Computed values

ferroelectric orthorhombic hafnium oxide, H_i-H_i complex, charge 0, C1 symmetry, local vibrational mode: the 3rd highest of 4, mainly a rattling of the whole H2 molecule / DFT (r2SCAN) / harmonic wavenumber: 974 cm-1
α-cristobalite SiO2(101) surface with 4.9 single silanol groups per nm², band of the Si-O stretch of O bonded to Hf and Si (mixed with the Hf-O stretch of O bonded to Hf and Si; one mode per cell) at the reacting site before the step O-HfCl3* + H2S → O-HfCl2(SH)* + HCl (earlier: HfCl4 binds at O-H and loses Cl as HCl), supercell cross-section 1.6 nm² / DFT-PBEsol (remark: such values missed their lab check in r2SCAN+rVV10) / harmonic wavenumber: 1008 cm-1
Si (001) (2×1 phase, H-capped elsewhere), band of the rock of SiH2 bonded to Ge and Si (mixed with the rock of SiH3 bonded to Si; motion of the slab's own bonds; one mode per cell) at the reacting site after the step Si2H6(g) → Si2H5* + H* (at the two atoms of one dimer (bare Si and bare Ge)), supercell cross-section 2.4 nm² / DFT-PBEsol (remark: the product may have lower forms; less sure, as it couples to atoms that were held) / harmonic wavenumber: 317 cm-1
(0001) surface of β-Si3N4 bearing 6.0 NH2 and 6.0 NH per square nanometer, band of the antisymmetric C-H stretch of CH3 bonded to N (the higher in wavenumber of 2 such; 3 modes per cell) at the reacting site after the step N-H* + Hf(NMe2)4 → N-Hf(NMe2)3* + HNMe2, supercell cross-section 1.5 nm² / rev-vdW-DF2 (remark: such values missed their lab check in r2SCAN+rVV10; the product may have lower forms) / harmonic wavenumber (intensity-weighted mean): 2982 cm-1